Simulation summary

β-quartz SiO2 | LDA (remark: doubtful) | hole mass (harmonic mean over directions) 2.347 m_e
B3 BeS, -3% uniaxial strain along [001], other dimensions held | r2SCAN | hole mass (harmonic mean over directions) 0.452 m_e | energy relative to the unstrained cell 6.827 meV/atom | uniaxial stress, positive in tension -5.105 GPa
cubic AlF3 | LDA (remark: doubtful) | hole mass (harmonic mean over directions) 2.149 m_e
CdInAlS4, freestanding sheet | PBE+D3(BJ) | hole mass (harmonic mean over directions) 0.724 m_e
GeSe, sheet | PBEsol | hole mass (harmonic mean over directions) 0.215 m_e
rock salt SrS | LAK | hole mass (harmonic mean over directions) 0.605 m_e
rhombohedral GeBi2Te4 (No. 166) | r2SCAN | hole mass (harmonic mean over directions) 0.091 m_e
Pb2TiHfO6 (P4/mmm), at 2 GPa | LDA+U | hole mass (harmonic mean over directions) 0.429 m_e
rhombohedral ordered Ga0.5Al0.5Sb (No. 160) | AM05 (remark: doubtful: the gap is so narrow that the bands may be inverted) | hole mass (harmonic mean over directions) 0.076 m_e
trigonal LiAsO2 (No. 156) | PBE+rVV10L | hole mass (harmonic mean over directions) 0.447 m_e
trigonal GeSi2 (No. 164), +2% biaxial strain in the (0001) plane | GFN1-xTB (tight binding) | hole mass (harmonic mean over directions) 0.326 m_e | energy relative to the unstrained cell 8.912 meV/atom | mean in-plane stress, positive in tension 3.027 GPa
rhombohedral ordered CdS0.6Se0.4 (No. 160), +3% biaxial strain in the (0001) plane | PBEsol | hole mass (harmonic mean over directions) 0.216 m_e | energy relative to the unstrained cell 12.62 meV/atom | mean in-plane stress, positive in tension 2.687 GPa
Si2As3PO14 (P1) | GLLB-SC | hole mass (harmonic mean over directions) 2.696 m_e
CdMgC2S6 (R-3) | PBEsol | hole mass (harmonic mean over directions) 1.093 m_e
cubic perovskite SrHfO3 | PBE (remark: doubtful) | hole mass (harmonic mean over directions) 1.293 m_e
orthorhombic Pb2LaTaO6 (No. 25), at 1.5 GPa | PBEsol (remark: doubtful) | hole mass (harmonic mean over directions) 0.828 m_e
rhombohedral KNbO3, -0.8% biaxial strain in the (0001) plane | WC (remark: doubtful) | hole mass (harmonic mean over directions) 1.763 m_e
orthorhombic Ba3ZrTi2O9 (No. 25), at 16 GPa | GLLB-SC (remark: doubtful) | hole mass (harmonic mean over directions) 1.565 m_e
Li2ZrTeO6 (R3) | revTPSS (remark: doubtful) | hole mass (harmonic mean over directions) 2.756 m_e
tetragonal ordered Ge0.5Si0.5O2 (No. 82), -2.4% biaxial strain in the (110) plane | r2SCAN (remark: doubtful) | hole mass (harmonic mean over directions) 3.632 m_e
monoclinic MgZnGe2O6 (No. 15), on the lattice of MgZnSi2O6 | r2SCAN (remark: doubtful) | hole mass (harmonic mean over directions) 3.358 m_e
trigonal CsAu3O2 (No. 164), -2.25% biaxial strain in the (10-10) plane, other dimensions held | TPSS | hole mass (harmonic mean over directions) 0.568 m_e
tetragonal Pb3GeS4 (No. 123) | r2SCAN | hole mass (harmonic mean over directions) 0.133 m_e
monoclinic W2Mo2S3Te5 (No. 6), +1.5% uniaxial strain along [100] | PBE+D3(BJ) | hole mass (harmonic mean over directions) 1.882 m_e | energy relative to the unstrained cell 2.172 meV/atom | uniaxial stress, positive in tension 2.217 GPa
orthorhombic HfSn2GeO8 (No. 47) | PBE | hole mass (harmonic mean over directions) 1.889 m_e
In2CdS4 (Fd-3m) | LAK | hole mass (harmonic mean over directions) 0.969 m_e; vs measured: hole mass 0.3 m_e
tetragonal SiSe2 (No. 122), on the lattice of GeSe2 | PBE | hole mass (harmonic mean over directions) 1.229 m_e | shear modulus (Hill average) 12.54 GPa | Young's modulus (Hill average) 28.71 GPa | elastic constant C11 28.84 GPa | elastic constant C12 -3.76 GPa
trigonal In3AlGa2N6 (No. 157), -3% uniaxial strain along [0001] | PBEsol | hole mass (harmonic mean over directions) 0.307 m_e | energy relative to the unstrained cell 9.763 meV/atom | uniaxial stress, positive in tension -7.656 GPa
In8Te2Se3S3 (P3m1) | r2SCAN+rVV10 | hole mass (harmonic mean over directions) 0.278 m_e
GaAlP2 (P-4m2), on the lattice of InAlP2 | MS2 | hole mass (harmonic mean over directions) 0.277 m_e
orthorhombic ZrSiO4 (No. 20), on the lattice of GeSiO4 | PBE | hole mass (harmonic mean over directions) 2.886 m_e
orthorhombic CaCO3 (No. 40), +1% biaxial strain in the (001) plane | PBE (remark: doubtful) | hole mass (harmonic mean over directions) 2.983 m_e